Calculated properties

Ru (0001), bare, reaction CH3S* → CH3* + S* at a full inhibitor layer of methanethiol (bound by MeSH → CH3S* + ½ H2; 6.3 per nm²), supercell area of 1.57 nm² by RPBE//r²SCAN+rVV10 (remark: r2SCAN+rVV10 missed its lab check on layers' densities and losses; the products may lie far above their lowest places) => ΔE$_{rxn}$ (adsorbed products) 0.12 eV
CH$_3$CH$_2$C* → CH$_3$CHC* + H* on Pt(111) by RPBE//rev-vdW-DF2 (remark: not checked against measurements) => surface reaction energy ΔE, each adsorbate in its own cell 0.46 eV
RuF₄* → RuF₃* + F* on Ru/Si-terminated RuSi(110) with the CsCl structure by RPBE//rev-vdW-DF2 (remark: this method puts whole depositions too far uphill) => surface reaction energy ΔE, each adsorbate in its own cell -0.82 eV
the reaction Al(N(CH3)2)I2* → AlI2* + N(CH3)2* on Al-terminated Al3Ti(110) by optB88-vdW//rev-vdW-DF2 (remark: this method puts whole depositions too far uphill) => surface reaction energy ΔE, each adsorbate in its own cell 0.22 eV
reaction I2* → 2 I* on Al-terminated γ-TiAl(110) by optB88-vdW//rev-vdW-DF2 (remark: not checked against measurements) => surface reaction energy ΔE, each adsorbate in its own cell -1.67 eV
amorphous SiO$_2$ with 4.1 OH/nm², reaction O-H* + Si(nBu)(OH)3 → O-Si(nBu)(OH)2* + H2O (Si(nBu)(OH)3 = butyltrihydroxysilane), supercell area of 1.45 nm² by ωB97M-V//r²SCAN+rVV10 with a CCSD(T) cluster correction (remark: not checked against measurements; one patch of a glass that a learned potential made; the slab has a lower form) => ΔE$_r$ for forming the adsorbed products from the non-interacting reactants -1.48 eV, reaction energy from the separated reactants to the separated products -0.92 eV, energy of desorption of the volatile product 0.57 eV
CHNH$_2$* → CNH$_2$* + H* on Co(0001) by rev-vdW-DF2 (remark: not checked against measurements) => surface reaction energy ΔE, each adsorbate in its own cell -0.61 eV
a-Si:H with C_H = 10 at.% (simulation cell: H$_{12}$Si$_{108}$), reaction Si-H + HF → Si-F + H2 of one molecule with one Si-H bond, site-averaged over 3 representative bonds by rev-vdW-DF2 on r²SCAN+rVV10 geometries (remark: the same calculation in r2SCAN+rVV10 missed its lab check on reaction energies; a learned potential made the glass; some cells of the glass have a lower form) => final-state energy relative to the free reactant molecule and pristine glass (by-product in the gas phase, negative if exoergic) -0.92 eV
elementary step AlH$_2$(CH$_2$CHCH$_2$)* → AlH(CH$_2$CHCH$_2$)* + H* at the Al/Ni-terminated (110) surface of NiAl by r²SCAN+rVV10//rev-vdW-DF2 (remark: this method puts whole depositions too far uphill) => surface reaction energy ΔE, each adsorbate in its own cell -0.25 eV
decomposition of adsorbed Al(CH$_3$)$_3$Cl to adsorbed Al(CH$_3$)$_2$Cl and adsorbed CH$_3$ on the Mo(111) surface by RPBE//rev-vdW-DF2 (remark: this method puts whole depositions too far uphill) => surface reaction energy ΔE, each adsorbate in its own cell -1.37 eV
elementary step cyclo[CCCH$_2$CH$_2$CCH(O)CH$_2$CH$_2$]* → cyclo[CCCH$_2$CH$_2$CH(O)CCHCH$_2$]* + H* on the Ir(211) surface by RPBE//rev-vdW-DF2 (remark: not checked against measurements) => surface reaction energy ΔE, each adsorbate in its own cell -0.56 eV
H-containing amorphous SiBCN (8 at.% H, simulated as Si$_{28}$B$_{24}$N$_{54}$C$_8$H$_{10}$), reaction Si-N + NH3 → Si-NH2 + H-N of one molecule with one Si-N bond, for cleavage of one 1.84 Å bond chosen for its low transition- and final-state energies, with attack on Si bound to 4 N and the leaving N bridging 3 Si at 108° and 129° to the cleaved bond by r²SCAN+rVV10 (remark: this method missed its lab check on reaction energies; the glass is a bond-switching model; this glass's gap and easiest reactions may be those of defects) => energy of the product minus that of the free molecule plus the empty glass -1.71 eV
amorphous Ta2O5 with 4.7 OH per nm², reaction C5H13O2Si* + H* → C3H8 + C2H6O2Si* at a full inhibitor layer of trimethoxy(propyl)silane (bound by Si(nPr)(OMe)3 + H* → SiC5H13O2* + CH4O; 1.6 per nm²), 1.27 nm² cell by r²SCAN+rVV10 (remark: this method missed its lab check on layers' densities and losses; one patch of a glass that a learned potential made; the gaseous product is hardly bound there; the slab has a lower form) => ΔE$_{rxn}$ (adsorbed products) 1.32 eV
W (110), bare, reaction Mo(CO)6 → Mo(CO)6* (between the inhibitors) at a full inhibitor layer of 2,2,6,6-tetramethyl-3,5-heptanedione (enol) (bound by Hthd → C11H19O2* + ½ H2; 1.3 per nm²), supercell area of 1.48 nm² by r²SCAN+rVV10 (remark: not checked against measurements) => ΔE$_r$ for forming the adsorbed products from the non-interacting reactants -3.92 eV
H-covered Ge(111), reaction BH3(g) + H* → BH2* + H2(g) (exchange with a surface group; the two bonds swap partners) at a surface Ge atom, 1.25 nm² cell by r²SCAN+rVV10 (remark: not checked against measurements) => reaction energy from separated reactants to separated products -0.06 eV
surface reaction AlCl2* + CuI* ⟶ AlCl2I* + Cu* on the Al-terminated (001) slab of θ-phase CuAl2 by RPBE//rev-vdW-DF2 (remark: this method puts whole depositions too far uphill; the surface itself rearranges) => surface reaction energy ΔE, each adsorbate in its own cell 0.29 eV